Calculated properties

We ran MS-B86bl on D022-MgAl3 in I4/mmm, No. 139 and found that its electronic DOS in a window of about ±0.2 eV centered on the Fermi energy is 0.384 states/eV per atom and its average band velocity magnitude at EF is 12.25 10⁵ m/s. We ran PBEsol on tetragonal Ag2VCl5Br in I4mm, No. 107 and found that its electronic DOS in a window of about ±0.2 eV centered on the Fermi energy is 0.574 states/eV per atom, its spin polarization ratio near the Fermi energy is 84.22 % and its maximum site-projected spin moment is 1.318 μB. We ran TASK on trigonal MgZnMo2As4 in P-3m1, No. 164 and found that its electronic DOS in a window of about ±0.2 eV centered on the Fermi energy is 0.161 states/eV per atom. We ran WC on orthorhombic YB in Cmcm, No. 63 and found that its electronic DOS in a window of about ±0.2 eV centered on the Fermi energy is 0.667 states/eV per atom and its average band velocity magnitude at EF is 3.998 10⁵ m/s. We ran PBEsol on cubic Tl2WBr6 in Fm-3m, No. 225 (-3% biaxial strain in the (111) plane, other dimensions held) and found that its electronic DOS in a window of about ±0.2 eV centered on the Fermi energy is 0.902 states/eV per atom, its E(ε) − E(0) is 9.666 meV atom⁻¹ and its mean in-plane stress σ∥ (positive = tensile) is -2.028 GPa. When monoclinic FeCoNi2B4 in Pm, No. 6 is calculated with SCAN, the electronic DOS in a window of about ±0.2 eV centered on the Fermi energy is 0.394 states/eV per atom. When tetragonal TaMnAl2 in P4/mmm, No. 123 is calculated with HSEsol (remark: doubtful: it relaxed to a cell whose proportions differ from the given one's by over 8%), the electronic DOS in a window of about ±0.2 eV centered on the Fermi energy is 0.346 states/eV per atom, the spin polarization ratio near the Fermi energy is -35.40 %, the modulus of rigidity (Hill average) is 76.48 GPa, the Hill-averaged Young's modulus is 188.7 GPa, the elastic stiffness constant C11 is 296.5 GPa and the elastic stiffness constant C12 is 12.90 GPa. When an isolated sheet of Re2MoS6 is calculated with r²SCAN, the electronic DOS in a window of about ±0.2 eV centered on the Fermi energy is 0.734 states/eV per atom. When fcc Ir in Fm-3m (+1.5% biaxial strain in the (110) plane) is calculated with LDA, the electronic DOS in a window of about ±0.2 eV centered on the Fermi energy is 0.907 states/eV per atom, the average band velocity magnitude at EF is 7.923 10⁵ m/s, the E(ε) − E(0) is 16.15 meV atom⁻¹ and the mean in-plane stress σ∥ (positive = tensile) is 12.12 GPa. When Co2Pd6Ni in Fmmm (+0.75% biaxial strain in the (001) plane) is calculated with r²SCAN, the electronic DOS in a window of about ±0.2 eV centered on the Fermi energy is 0.785 states/eV per atom, the spin polarization ratio near the Fermi energy is -58.25 %, the maximum site-projected spin moment is 2.243 μB, the E(ε) − E(0) is 0.836 meV atom⁻¹ and the mean in-plane stress σ∥ (positive = tensile) is 1.315 GPa. We ran r²SCAN on tetragonal Al5SiS4 in I4/m, No. 87 (remark: doubtful: this method may have relaxed the cell to another structure than the given one) and found that its electronic DOS in a window of about ±0.2 eV centered on the Fermi energy is 0.219 states/eV per atom. We ran WC on tetragonal HfMn2Cu in P4/mmm, No. 123 and found that its electronic DOS in a window of about ±0.2 eV centered on the Fermi energy is 1.083 states/eV per atom, its average band velocity magnitude at EF is 2.389 10⁵ m/s, its spin polarization ratio near the Fermi energy is -52.93 % and its maximum site-projected spin moment is 2.344 μB. We ran PBEsol on monoclinic Ti6P2O in C2/m, No. 12 and found that its electronic DOS in a window of about ±0.2 eV centered on the Fermi energy is 0.633 states/eV per atom. When cubic CePt4In in F-43m, No. 216 (+2% biaxial strain in the (001) plane, other dimensions held) is calculated with r²SCAN (remark: doubtful: the average over energy may be far from the value at the Fermi level itself, and can even change the other way), the electronic DOS in a window of about ±0.2 eV centered on the Fermi energy is 0.866 states/eV per atom. When monoclinic Ca3RhCu in P21/m, No. 11 (-1.6% biaxial strain in the (100) plane) is calculated with AM05 (remark: doubtful), the electronic DOS in a window of about ±0.2 eV centered on the Fermi energy is 0.377 states/eV per atom. When tetragonal Pt5PbP in P4/mmm, No. 123 (+2.4% biaxial strain in the (110) plane, other dimensions held) is calculated with HSEsol+SOC, the electronic DOS in a window of about ±0.2 eV centered on the Fermi energy is 0.297 states/eV per atom. When tetragonal Ba2Zr2N5 in P4/mmm, No. 123 is calculated with LDA, the electronic DOS in a window of about ±0.2 eV centered on the Fermi energy is 0.658 states/eV per atom. When tetragonal Mg2ZrCu in I4/mmm, No. 139 is calculated with r2SCAN-L, the electronic DOS in a window of about ±0.2 eV centered on the Fermi energy is 0.496 states/eV per atom. We ran mBEEF on monoclinic InAl3N2As2 in Cm, No. 8 (at 1.5 GPa) (remark: doubtful: the average over energy may be far from the value at the Fermi level itself, and can even change the other way) and found that its electronic DOS in a window of about ±0.2 eV centered on the Fermi energy is 0.043 states/eV per atom. We ran PBEsol on tetragonal La2YO2 in I4/mmm, No. 139 (+3.6% uniaxial strain along [100], other dimensions held) and found that its electronic DOS in a window of about ±0.2 eV centered on the Fermi energy is 1.466 states/eV per atom, its E(ε) − E(0) is 9.346 meV atom⁻¹ and its uniaxial normal stress (compression negative) is 2.933 GPa. When trigonal HfTiS2Se2 in P-3m1, No. 164 (+0.5% biaxial strain in the (0001) plane) is calculated with LDA, the electronic DOS in a window of about ±0.2 eV centered on the Fermi energy is 0.247 states/eV per atom. We ran v2-sregTM on B2 NiMn in Pm-3m, No. 221 (+1% uniaxial strain along [001]) and found that its electronic DOS in a window of about ±0.2 eV centered on the Fermi energy is 0.746 states/eV per atom, its average band velocity magnitude at EF is 3.172 10⁵ m/s, its spin polarization ratio near the Fermi energy is -61.95 % and its maximum site-projected spin moment is 3.531 μB. We ran HSE06 on tetragonal Ti3TaRu3Co in P4mm, No. 99 and found that its electronic DOS in a window of about ±0.2 eV centered on the Fermi energy is 0.193 states/eV per atom, its spin polarization ratio near the Fermi energy is 4.82 % and its maximum site-projected spin moment is 1.868 μB. We ran PBEsol on monoclinic CoNi5 in C2/m, No. 12 (+2% biaxial strain in the (001) plane, other dimensions held) and found that its electronic DOS in a window of about ±0.2 eV centered on the Fermi energy is 1.372 states/eV per atom, its spin polarization ratio near the Fermi energy is -76.18 %, its maximum site-projected spin moment is 1.755 μB, its E(ε) − E(0) is 13.09 meV atom⁻¹ and its mean in-plane stress σ∥ (positive = tensile) is 9.909 GPa.